DFT results

When a free-standing (101) film of 8 cation layers cut from polar orthorhombic (Pca21) Hf0.5Zr0.5O2 (polar axis c, Hf and Zr in alternate planes, with 2 × (O replaced by 2 F) on each face per 37 Å² cell) is calculated with LDA on r2SCAN+rVV10 geometries (remark: not checked against measurements; it may have no barrier to the lower form; only metastable), the difference in vacuum energy level, positively poled face minus negatively poled face is -1.67 eV. When a free-standing (011) film of 8 cation layers cut from polar orthorhombic (Pca21) ZrO2 (polar axis c, 1×2 cell, with 1 × (F⁻ added on the positive face and O replaced by F on the negative face) per 76 Å² cell) is calculated with r2SCAN+rVV10 (remark: not checked against measurements; it may have no barrier to the lower form; only metastable), the difference in vacuum energy level, positively poled face minus negatively poled face is 0.19 eV.